Task: estimate the PBEsol result for Al5As3In2Sb4 (No. 160) (under an applied pressure of 2 GPa) (remark: without LO-TO splitting).
Answer: highest zone-center phonon frequency 374 cm⁻¹

Task: estimate the MS-PBEl result for Ge3SiSr (No. 107).
Answer: volume 22.2 Å³ per atom

Task: estimate the AM05 result for PSc2Se (No. 166).
Answer: volume 19.0 Å³ per atom

Q: What does MACE-MPA-0 (machine-learned potential) give for Al2CuNi3 (No. 123)?
A: The elastic constant C44 is 113.2 GPa and the Poisson's ratio (Hill average) is 0.347.

Q: What does r2SCAN give for AsIn5P4 (No. 119) (remark: without LO-TO splitting)?
A: The highest zone-center phonon frequency is 330 cm⁻¹.

Task: estimate the LDA result for Al3AsIn4P6 (No. 160).
Answer: calculated band gap 1.03 eV

Q: What does HSE06 give for CePd2Sb2Zr (No. 12)?
A: The largest spin moment on one atom is 0.989 μB.

Task: estimate the PBEsol result for BiYF6 (Fm-3m).
Answer: calculated smallest direct gap 5.433 eV

Q: What does HSE06+D3(BJ) give for PtSe4SnTe4Zr2 (No. 8)?
A: The calculated band gap is 0.00 eV.

Q: What does PET-OMat-S (machine-learned potential) give for Cu2Ga2S3Se (No. 5)?
A: The shear modulus (Hill average) is 33.45 GPa, the Young's modulus (Hill average) is 86.70 GPa, the highest zone-centre vibration of the computed cell is 329.9 cm⁻¹, the energy of mixing from CuGaSe2 and CuGaS2 in the I-42d structure is 4.916 meV/atom, the Poisson's ratio (Hill average) is 0.296 and the longitudinal speed of sound in a polycrystal is 5.008 km/s.

Q: What does HSE06 give for La3RuZn2 (P4/mmm) (-1.6% biaxial strain in the (001) plane)?
A: The density of states within about 0.2 eV of the Fermi level is 0.838 states/eV per atom, the energy relative to the unstrained cell is 2.847 meV/atom and the mean in-plane stress, positive in tension is -1.303 GPa.

Task: estimate the PBEsol result for Ca3Se4Sr (No. 221).
Answer: bulk modulus 50 GPa

Q: What does HISS give for SrY2Ag2Au (I4mm)?
A: The volume is 25.7 Å³ per atom.

Task: estimate the r2SCAN+D3(BJ)-ATM result for V2ZnZr3 (No. 123) (in the unit cell of Zr3Ti2Zn).
Answer: density of states within about 0.2 eV of the Fermi level 1.540 states/eV per atom

Q: What does BEEF-vdW give for Al2GaN3 (No. 44) (under an applied pressure of 6 GPa)?
A: The volume is 10.7 Å³ per atom.

Task: estimate the PBEsol+DMFT result for Au4In7Pd (No. 215).
Answer: largest lasting moment of a d shell in the paramagnet 0.010 μB, largest instantaneous moment of a d shell 0.641 μB and mass enhancement of the quasiparticles 1.005